Simulation summary

Calculations on a neutral sulfur-on-selenium antisite (SSe) (site 1 of 2) in Pb8SSe3Te4 (C2/m, no. 12) (32-atom supercell) with DFT-PBEsol yield an average outward movement of the atoms coordinating the defect site of -0.058 Å and a maximum atomic displacement in the host lattice of 0.062 Å.